First-principles data

When CSi₂O₆ (space group C2) is calculated with GW (G0W0 from PBE), the calculated electronic band gap is 9.28 eV.